[harmonic transition-state theory on RPBE//rev-vdW-DF2] the reaction Al(C2H5)* + H* → Al* + C2H6* on Al/Rh-terminated RhAl(110): log10 of the forward rate constant in site⁻¹ s⁻¹ at 200 °C and unit coverages = -6.7, log10 of the forward rate constant in site⁻¹ s⁻¹ at 300 °C and unit coverages = -3.3, log10 of the forward rate constant in site⁻¹ s⁻¹ at 400 °C and unit coverages = -0.9, log₁₀(k_−1/s⁻¹), reverse step, per site with θ = 1 for each reacting adsorbate, T = 300 °C = 2.9
[harmonic transition-state theory on RPBE//rev-vdW-DF2] formation of 2 hydrogen adatoms from adsorbed H2 on silicon-terminated tetragonal WSi2(112): log₁₀ of the forward rate constant k_f (s⁻¹) at 200 °C = 2.5, log₁₀ of the forward rate constant k_f (s⁻¹) at 300 °C = 3.7, log₁₀ of the forward rate constant k_f (s⁻¹) at 400 °C = 4.5, log₁₀(k_−1/s⁻¹), reverse step, per site with θ = 1 for each reacting adsorbate, T = 300 °C = -2.0, log10 of the reactive sticking coefficient at 300 °C = -8.3
[harmonic transition-state theory on r²SCAN+rVV10//rev-vdW-DF2] Al(CH3)2Br_ads → Al(CH3)2_ads + Br_ads on aluminum-terminated Al3Ta(110) (remark: the same calculation in rev-vdW-DF2 missed its lab check on barriers): log₁₀ of the forward rate constant k_f (s⁻¹) at 200 °C = 7.8, log₁₀ of the forward rate constant k_f (s⁻¹) at 300 °C = 8.5, log₁₀ of the forward rate constant k_f (s⁻¹) at 400 °C = 9.1, log₁₀(k_−1/s⁻¹), reverse step, per site with θ = 1 for each reacting adsorbate, T = 300 °C = 11.6, log10 of the reactive sticking coefficient at 300 °C = 0.0
[harmonic transition-state theory on RPBE//rev-vdW-DF2] reaction Mo((CH3)3CN)2(N(CH3)2)* → Mo((CH3)3CN)2* + N(CH3)2* on Mo(110): log₁₀ of the forward rate constant k_f (s⁻¹) at 200 °C = 8.8, log₁₀ of the forward rate constant k_f (s⁻¹) at 300 °C = 9.6, log₁₀ of the forward rate constant k_f (s⁻¹) at 400 °C = 10.1
[harmonic transition-state theory on RPBE//rev-vdW-DF2] step in which adsorbed CH3C(C)CC(CH3)CHO and adsorbed O react to give adsorbed CH3C(C)CC(CH3)CO and adsorbed OH on Ru(10-11) (remark: a lower path, on which other bonds change too, may exist): log10 of the forward rate constant in site⁻¹ s⁻¹ at 200 °C and unit coverages = -1.4, log10 of the forward rate constant in site⁻¹ s⁻¹ at 300 °C and unit coverages = 1.3, log10 of the forward rate constant in site⁻¹ s⁻¹ at 400 °C and unit coverages = 3.1, log₁₀(k_−1/s⁻¹), reverse step, per site with θ = 1 for each reacting adsorbate, T = 300 °C = 1.7
[harmonic transition-state theory on r²SCAN+rVV10//rev-vdW-DF2] dissociation of adsorbed CH3OH into adsorbed CH2OH and H on Ir(111) (remark: the same calculation in rev-vdW-DF2 missed its lab check on barriers): log₁₀ of the forward rate constant k_f (s⁻¹) at 200 °C = 6.5, log₁₀ of the forward rate constant k_f (s⁻¹) at 300 °C = 7.7, log₁₀ of the forward rate constant k_f (s⁻¹) at 400 °C = 8.5, log₁₀(k_−1/s⁻¹), reverse step, per site with θ = 1 for each reacting adsorbate, T = 300 °C = 4.8, log10 of the reactive sticking coefficient at 300 °C = -1.3
[harmonic transition-state theory on r²SCAN+rVV10//rev-vdW-DF2] N2H4* dissociation into NH2NH* + H* on the Rh(111) surface at an acac coverage of 1.3 nm⁻², 1.57 nm² cell, acac: acetylacetonate (remark: the same calculation in rev-vdW-DF2 missed its lab check on clean surfaces' barriers; the slab's lower magnetic state isn't used): log₁₀ of the forward rate constant k_f (s⁻¹) at 200 °C = 4.3, log₁₀ of the forward rate constant k_f (s⁻¹) at 300 °C = 5.8, log₁₀ of the forward rate constant k_f (s⁻¹) at 400 °C = 6.9, log₁₀(k_−1/s⁻¹), reverse step, per site with θ = 1 for each reacting adsorbate, T = 300 °C = 2.3
[harmonic transition-state theory on r²SCAN+rVV10//rev-vdW-DF2] SiH3SiH2SiH2(ads) → SiH2SiH2(ads) + SiH3(ads) on PtSi(011) with Si termination, axes b < a < c (remark: the same calculation in rev-vdW-DF2 missed its lab check on barriers): log₁₀ of the forward rate constant k_f (s⁻¹) at 200 °C = 7.5, log₁₀ of the forward rate constant k_f (s⁻¹) at 300 °C = 8.3, log₁₀ of the forward rate constant k_f (s⁻¹) at 400 °C = 8.9, log₁₀(k_−1/s⁻¹), reverse step, per site with θ = 1 for each reacting adsorbate, T = 300 °C = -5.3
[harmonic transition-state theory on RPBE//rev-vdW-DF2] CH3CO_ads → CH2CO_ads + H_ads on silicon-terminated CoSi2(111): log₁₀ of the forward rate constant k_f (s⁻¹) at 200 °C = -0.6, log₁₀ of the forward rate constant k_f (s⁻¹) at 300 °C = 1.7, log₁₀ of the forward rate constant k_f (s⁻¹) at 400 °C = 3.4, log₁₀(k_−1/s⁻¹), reverse step, per site with θ = 1 for each reacting adsorbate, T = 300 °C = 3.6
[harmonic transition-state theory on rev-vdW-DF2] the reaction CH3OH* → CH3* + OH* on Co(0001) (remark: this method missed its lab check on barriers; the path may rise further; a lower path, on which other bonds change too, may exist; only an estimate, as no saddle converged): log₁₀ of the forward rate constant k_f (s⁻¹) at 200 °C = 3.1, log₁₀ of the forward rate constant k_f (s⁻¹) at 300 °C = 4.6, log₁₀ of the forward rate constant k_f (s⁻¹) at 400 °C = 5.6, log₁₀(k_−1/s⁻¹), reverse step, per site with θ = 1 for each reacting adsorbate, T = 300 °C = -3.9, log10 of the reactive sticking coefficient at 300 °C = -6.7
[harmonic transition-state theory on RPBE//rev-vdW-DF2] dissociation of adsorbed CH3CH(CH2)CH3 into adsorbed CH3C(CH2)CH3 and an adsorbed H atom on Al-terminated γ-TiAl(110): log₁₀ of the forward rate constant k_f (s⁻¹) at 200 °C = 1.5, log₁₀ of the forward rate constant k_f (s⁻¹) at 300 °C = 3.4, log₁₀ of the forward rate constant k_f (s⁻¹) at 400 °C = 4.8, log₁₀(k_−1/s⁻¹), reverse step, per site with θ = 1 for each reacting adsorbate, T = 300 °C = 1.8
[harmonic transition-state theory on optB88-vdW//rev-vdW-DF2] AlH(N(CH3)2)(a) → AlH(a) + N(CH3)2(a) on mixed Al/Sc-terminated Al3Sc (111) (remark: the same calculation in rev-vdW-DF2 missed its lab check on barriers): log₁₀ of the forward rate constant k_f (s⁻¹) at 200 °C = -0.4, log₁₀ of the forward rate constant k_f (s⁻¹) at 300 °C = 1.9, log₁₀ of the forward rate constant k_f (s⁻¹) at 400 °C = 3.5, log₁₀(k_−1/s⁻¹), reverse step, per site with θ = 1 for each reacting adsorbate, T = 300 °C = 4.8
[harmonic transition-state theory on RPBE//rev-vdW-DF2] H2(ads) + Cl(ads) → HCl(ads) + H(ads) on Al/Ir-terminated IrAl(110) (remark: only an estimate, as no saddle converged): log10 of the forward rate constant in site⁻¹ s⁻¹ at 200 °C and unit coverages = -5.1, log10 of the forward rate constant in site⁻¹ s⁻¹ at 300 °C and unit coverages = -2.5, log10 of the forward rate constant in site⁻¹ s⁻¹ at 400 °C and unit coverages = -0.7, log₁₀(k_−1/s⁻¹), reverse step, per site with θ = 1 for each reacting adsorbate, T = 300 °C = -0.6
[harmonic transition-state theory on optB88-vdW//rev-vdW-DF2] Ti(NH2)F* → Ti(HF)(NH)* on N/Ti-terminated TiN(100) (remark: the same calculation in rev-vdW-DF2 missed its lab check on barriers; probably too high; only an estimate, as no saddle converged; a reactant or product has no intact minimum): log₁₀ of the forward rate constant k_f (s⁻¹) at 200 °C = -16.4, log₁₀ of the forward rate constant k_f (s⁻¹) at 300 °C = -10.9, log₁₀ of the forward rate constant k_f (s⁻¹) at 400 °C = -7.0
[harmonic transition-state theory on RPBE//rev-vdW-DF2] the reaction SiCl3I* → SiCl3* + I* on Si-terminated tetragonal MoSi2(112) (remark: the reactant is unbound in this method, so this means little): log₁₀ of the forward rate constant k_f (s⁻¹) at 200 °C = 5.9, log₁₀ of the forward rate constant k_f (s⁻¹) at 300 °C = 7.1, log₁₀ of the forward rate constant k_f (s⁻¹) at 400 °C = 7.9
[harmonic transition-state theory on r²SCAN+rVV10//rev-vdW-DF2] SiHI3* ⟶ SiHI2* + I* dissociation on the mixed Ru/Si-terminated (110) facet of RuSi (CsCl type) (remark: the same calculation in rev-vdW-DF2 missed its lab check on barriers; it probably has a faster way to split; DFT didn't follow the whole path): log₁₀ of the forward rate constant k_f (s⁻¹) at 200 °C = 11.6, log₁₀ of the forward rate constant k_f (s⁻¹) at 300 °C = 11.8, log₁₀ of the forward rate constant k_f (s⁻¹) at 400 °C = 11.9, log₁₀(k_−1/s⁻¹), reverse step, per site with θ = 1 for each reacting adsorbate, T = 300 °C = -5.7, log10 of the reactive sticking coefficient at 300 °C = 0.0
[harmonic transition-state theory on rev-vdW-DF2] *MoI4 + *SiI3 → *MoI3 + *SiI4 on Si-terminated Mo5Si3(110) (remark: this method missed its lab check on barriers; close to its periodic image, so may depend on the cell's size; the saddle is only one stage's, and another may be higher; DFT didn't follow the whole path): log10 of the forward rate constant in site⁻¹ s⁻¹ at 200 °C and unit coverages = -7.2, log10 of the forward rate constant in site⁻¹ s⁻¹ at 300 °C and unit coverages = -3.7, log10 of the forward rate constant in site⁻¹ s⁻¹ at 400 °C and unit coverages = -1.2, log₁₀(k_−1/s⁻¹), reverse step, per site with θ = 1 for each reacting adsorbate, T = 300 °C = -21.5
[harmonic transition-state theory on optB88-vdW//rev-vdW-DF2] CH3Br_ads → CH3_ads + Br_ads on silicon-terminated TaSi2(10-12) (remark: the same calculation in rev-vdW-DF2 missed its lab check on barriers): log₁₀ of the forward rate constant k_f (s⁻¹) at 200 °C = 4.6, log₁₀ of the forward rate constant k_f (s⁻¹) at 300 °C = 6.0, log₁₀ of the forward rate constant k_f (s⁻¹) at 400 °C = 7.1, log₁₀(k_−1/s⁻¹), reverse step, per site with θ = 1 for each reacting adsorbate, T = 300 °C = -8.3, log10 of the reactive sticking coefficient at 300 °C = -5.6
[harmonic transition-state theory on rev-vdW-DF2] decomposition of adsorbed CH3CCHC to adsorbed CH3C and adsorbed CHC on Ni/Si-terminated NiSi(111) (remark: this method missed its lab check on barriers): log₁₀ of the forward rate constant k_f (s⁻¹) at 200 °C = -7.8, log₁₀ of the forward rate constant k_f (s⁻¹) at 300 °C = -4.1, log₁₀ of the forward rate constant k_f (s⁻¹) at 400 °C = -1.6, log₁₀(k_−1/s⁻¹), reverse step, per site with θ = 1 for each reacting adsorbate, T = 300 °C = 1.9
[harmonic transition-state theory on r²SCAN+rVV10//rev-vdW-DF2] surface reaction HI* + Cl* → HCl* + I* on the Cu(111) surface (remark: the same calculation in rev-vdW-DF2 missed its lab check on barriers; no saddle, as the path falls straight to the products): log10 of the forward rate constant in site⁻¹ s⁻¹ at 200 °C and unit coverages = 12.8, log10 of the forward rate constant in site⁻¹ s⁻¹ at 300 °C and unit coverages = 12.6, log10 of the forward rate constant in site⁻¹ s⁻¹ at 400 °C and unit coverages = 12.4, log₁₀(k_−1/s⁻¹), reverse step, per site with θ = 1 for each reacting adsorbate, T = 300 °C = 8.3
[harmonic transition-state theory on rev-vdW-DF2] dissociation of SiCl2N(C(CH3)(NCH(CH3)2))(CH(CH3)2)* into SiClN(C(CH3)(NCH(CH3)2))(CH(CH3)2)* and Cl* on Ni-terminated δ-Ni2Si(100) (b < a < c setting) (remark: this method missed its lab check on barriers; the barrier may be too low, as DFT didn't follow the whole path): log₁₀ of the forward rate constant k_f (s⁻¹) at 200 °C = 10.7, log₁₀ of the forward rate constant k_f (s⁻¹) at 300 °C = 11.1, log₁₀ of the forward rate constant k_f (s⁻¹) at 400 °C = 11.4, log₁₀(k_−1/s⁻¹), reverse step, per site with θ = 1 for each reacting adsorbate, T = 300 °C = 6.9
[harmonic transition-state theory on optB88-vdW//rev-vdW-DF2] the reaction NH3* → NH2* + H* on Al/Co-terminated CoAl(110) (remark: the same calculation in rev-vdW-DF2 missed its lab check on barriers): log₁₀ of the forward rate constant k_f (s⁻¹) at 200 °C = 3.8, log₁₀ of the forward rate constant k_f (s⁻¹) at 300 °C = 5.3, log₁₀ of the forward rate constant k_f (s⁻¹) at 400 °C = 6.3, log₁₀(k_−1/s⁻¹), reverse step, per site with θ = 1 for each reacting adsorbate, T = 300 °C = 1.0, log10 of the reactive sticking coefficient at 300 °C = -3.0
[harmonic transition-state theory on optB88-vdW//rev-vdW-DF2] Langmuir–Hinshelwood step RhCl3* + SiCl3* → RhCl2* + SiCl4* on the Si termination of RhSi(011) (structure type MnP, lattice constants b < a < c) (remark: the same calculation in rev-vdW-DF2 missed its lab check on barriers; further bonds break past the saddle): log10 of the forward rate constant in site⁻¹ s⁻¹ at 200 °C and unit coverages = 1.8, log10 of the forward rate constant in site⁻¹ s⁻¹ at 300 °C and unit coverages = 3.7, log10 of the forward rate constant in site⁻¹ s⁻¹ at 400 °C and unit coverages = 5.1, log₁₀(k_−1/s⁻¹), reverse step, per site with θ = 1 for each reacting adsorbate, T = 300 °C = 7.9
[harmonic transition-state theory on r²SCAN+rVV10//rev-vdW-DF2] reaction dmap* → CH3N(CH3)CHCH(CH3)O* + H* on Si-terminated NiSi2(111), dmap: 1-dimethylamino-2-propoxide (remark: the same calculation in rev-vdW-DF2 missed its lab check on barriers; the barrier may be too low, as DFT didn't follow the whole path): log₁₀ of the forward rate constant k_f (s⁻¹) at 200 °C = 0.0, log₁₀ of the forward rate constant k_f (s⁻¹) at 300 °C = 2.5, log₁₀ of the forward rate constant k_f (s⁻¹) at 400 °C = 4.3, log₁₀(k_−1/s⁻¹), reverse step, per site with θ = 1 for each reacting adsorbate, T = 300 °C = 5.6
[harmonic transition-state theory on r²SCAN+rVV10//rev-vdW-DF2] the reaction CHNH2* → CNH2* + H* on Si-terminated ZrSi2(021) (axes c < a < b) (remark: the same calculation in rev-vdW-DF2 missed its lab check on barriers): log₁₀ of the forward rate constant k_f (s⁻¹) at 200 °C = 2.7, log₁₀ of the forward rate constant k_f (s⁻¹) at 300 °C = 4.5, log₁₀ of the forward rate constant k_f (s⁻¹) at 400 °C = 5.8, log₁₀(k_−1/s⁻¹), reverse step, per site with θ = 1 for each reacting adsorbate, T = 300 °C = 6.5
[harmonic transition-state theory on r²SCAN+rVV10//rev-vdW-DF2] the reaction SiHOCH(CH3)2* → SiOCH(CH3)2* + H* on Si-terminated C54-TiSi2(111) (remark: the same calculation in rev-vdW-DF2 missed its lab check on barriers): log₁₀ of the forward rate constant k_f (s⁻¹) at 200 °C = 6.6, log₁₀ of the forward rate constant k_f (s⁻¹) at 300 °C = 7.8, log₁₀ of the forward rate constant k_f (s⁻¹) at 400 °C = 8.6, log₁₀(k_−1/s⁻¹), reverse step, per site with θ = 1 for each reacting adsorbate, T = 300 °C = 9.2
[harmonic transition-state theory on optB88-vdW//rev-vdW-DF2] surface step Al(Me-amd)(CH3)* → Al(CH3)* + Me-amd* on the Al/Ni-terminated NiAl(110) surface, Me-amd: N,N'-dimethylacetamidinate (remark: the same calculation in rev-vdW-DF2 missed its lab check on barriers; DFT didn't follow the whole path): log₁₀ of the forward rate constant k_f (s⁻¹) at 200 °C = 4.9, log₁₀ of the forward rate constant k_f (s⁻¹) at 300 °C = 6.0, log₁₀ of the forward rate constant k_f (s⁻¹) at 400 °C = 6.8, log₁₀(k_−1/s⁻¹), reverse step, per site with θ = 1 for each reacting adsorbate, T = 300 °C = 9.4
[harmonic transition-state theory on RPBE//rev-vdW-DF2] the reaction AlHF2* → AlF2* + H* on W(110): log₁₀ of the forward rate constant k_f (s⁻¹) at 200 °C = 13.0, log₁₀ of the forward rate constant k_f (s⁻¹) at 300 °C = 13.1, log₁₀ of the forward rate constant k_f (s⁻¹) at 400 °C = 13.1, log₁₀(k_−1/s⁻¹), reverse step, per site with θ = 1 for each reacting adsorbate, T = 300 °C = 12.1, log10 of the reactive sticking coefficient at 300 °C = 0.0
[harmonic transition-state theory on optB88-vdW//rev-vdW-DF2] splitting of SiH3SiH* into SiH3* and SiH* on the Mo3Si(110) surface with silicon as the outermost layer (remark: the same calculation in rev-vdW-DF2 missed its lab check on barriers; an adsorbate has partly split): log₁₀ of the forward rate constant k_f (s⁻¹) at 200 °C = 8.8, log₁₀ of the forward rate constant k_f (s⁻¹) at 300 °C = 9.5, log₁₀ of the forward rate constant k_f (s⁻¹) at 400 °C = 10.0
[harmonic transition-state theory on RPBE//rev-vdW-DF2] CHOH(a) → COH(a) + H(a) on the Al-terminated (001) face of θ-CuAl2: log₁₀ of the forward rate constant k_f (s⁻¹) at 200 °C = -2.5, log₁₀ of the forward rate constant k_f (s⁻¹) at 300 °C = 0.4, log₁₀ of the forward rate constant k_f (s⁻¹) at 400 °C = 2.4, log₁₀(k_−1/s⁻¹), reverse step, per site with θ = 1 for each reacting adsorbate, T = 300 °C = 5.8
[harmonic transition-state theory on optB88-vdW//rev-vdW-DF2] surface reaction Si2Cl6* → SiCl2SiCl3* + Cl* on the Si-terminated IrSi(011) surface (axes b < a < c) (remark: the same calculation in rev-vdW-DF2 missed its lab check on barriers): log₁₀ of the forward rate constant k_f (s⁻¹) at 200 °C = 4.8, log₁₀ of the forward rate constant k_f (s⁻¹) at 300 °C = 6.1, log₁₀ of the forward rate constant k_f (s⁻¹) at 400 °C = 7.0, log₁₀(k_−1/s⁻¹), reverse step, per site with θ = 1 for each reacting adsorbate, T = 300 °C = -7.9, log10 of the reactive sticking coefficient at 300 °C = -4.9
[harmonic transition-state theory on rev-vdW-DF2] SiH2I2* dissociation to SiH2I* + I* over Si-terminated TiSi(210) (lattice constants b < c < a) (remark: this method missed its lab check on barriers; it probably has a faster way to split; no saddle, as the path falls straight to the products): log₁₀ of the forward rate constant k_f (s⁻¹) at 200 °C = 11.9, log₁₀ of the forward rate constant k_f (s⁻¹) at 300 °C = 12.1, log₁₀ of the forward rate constant k_f (s⁻¹) at 400 °C = 12.2, log₁₀(k_−1/s⁻¹), reverse step, per site with θ = 1 for each reacting adsorbate, T = 300 °C = 8.9, log10 of the reactive sticking coefficient at 300 °C = 0.0